Calculated properties

crystal & space group & system & theory & remark & result \\
\hline
HfO$_{2}$/SiO$_{2}$:N/Si(001) & - & O atom (bonded to 2 Si at 1.63 to 1.64 Å with an angle of 134°; 2.7 Å into the amorphous SiO2 from the SiO2/HfO2 interface nearest the channel's upper face) in a stack & PBEsol ΔSCF on HSE06 geometries & atoms' shifts narrowly missed their lab check; one small model of the interface & O 1s photoelectron peak shift in binding energy, zeroed at the mean line within the amorphous SiO$_{2}$ film on the channel's upper side 0.27 eV; initial-state term of the O 1s XPS chemical shift, measured from the mean peak position within the amorphous SiO$_{2}$ layer on the upper channel surface 0.25 eV; total minus initial-state O 1s core-level shift, both relative to the mean line inside the amorphous SiO$_{2}$ on the channel's upper face 0.02 eV \\
BaAl$_{2}$Ge$_{2}$ & I4/mmm & after r2SCAN structural relaxation & HSE06 & - & resistivity–mean free path product for transport along a, constant-λ approximation 55.6 ×10⁻¹⁶ Ω m²; ρ₀λ product along c (constant mean free path approximation) 64.9 ×10⁻¹⁶ Ω m²; resistivity-mean free path product ρλ in the constant-λ approximation (from the orientationally averaged conductivity) 58.4 ×10⁻¹⁶ Ω m² \\